{"formula": "iridium boride Ir2B3", "sg": "C2/m", "case": "-0.75% axial strain in the [001] direction", "xc": "DFT-PBE", "cell volume per atom [Å3/atom]": 10}
{"formula": "intermetallic PtAu", "sg": "P4/mmm", "case": "+1% (110) biaxial strain, out-of-plane dimension fixed", "xc": "revPBE", "density of states within about 0.2 eV of the Fermi energy [states/eV per atom]": 0.829, "average vF [10⁵ m/s]": 4.718, "E_strained − E_unstrained [meV atom⁻¹]": 3.775, "mean in-plane stress σ∥ (positive = tensile) [GPa]": 3.337}
{"formula": "MoSe3 (molybdenum triselenide)", "sg": "Pm-3m", "xc": "DFT-PBEsol", "cell volume per atom [Å3/atom]": 29}
{"formula": "ordered W0.5Mo0.5S2", "sg": "P-6m2", "case": "+4.5% (0001) biaxial strain, out-of-plane dimension fixed", "xc": "DFT (LDA)", "E_strained − E_unstrained [meV atom⁻¹]": 60.35, "mean in-plane stress σ∥ (positive = tensile) [GPa]": 11.78}
{"formula": "intermetallic Lu2CoZn4Pb4", "sg": "Pmm2", "xc": "SevenNet-l3i5 (machine-learned potential)", "VRH shear modulus G [GPa]": 17.43, "polycrystalline Young's modulus (Hill) [GPa]": 47.67}
{"formula": "dhcp aluminum", "experiment": "Al (fcc, Fm-3m): bulk modulus = 76 GPa", "xc": "DFT-PBE", "K0 [GPa]": 78}
{"formula": "magnesium indium aluminum oxide MgInAlO4", "sg": "Imma", "case": "+2% [001] uniaxial strain, lateral dimensions fixed", "xc": "BLYP", "computed minimum vertical band gap [eV]": 2.290}
{"formula": "chromium vanadium sulfide CrVS4", "sg": "P2/m", "case": "(001) in-plane biaxial strain of -4.5%", "xc": "PBE+D3(BJ)", "remark": "doubtful", "density of states within about 0.4 eV of the Fermi energy [states/eV per atom]": 0.483, "E_strained − E_unstrained [meV atom⁻¹]": 34.46}
{"formula": "Ge1 O8 Ti3", "sg": "Cm", "case": "(100) in-plane biaxial strain of +1.5%", "xc": "revPBE", "CBM effective mass [m_e]": 0.85}
{"formula": "Hf1 S1 Te1", "case": "two-dimensional crystal", "xc": "DFT-PBE", "remark": "doubtful", "VBM depth below vacuum [eV]": 5.4}
{"formula": "ordered In0.5Ga0.5Se0.25Te0.75", "sg": "Fmm2", "case": "(001) in-plane biaxial strain of -1.2%", "xc": "DFT-PBEsol", "cell volume per atom [Å3/atom]": 27}
{"formula": "ordered PbHf0.5Ti0.5O3", "sg": "Pmm2", "xc": "DFT-PBE", "remark": "doubtful", "CBM effective mass [m_e]": 1.16}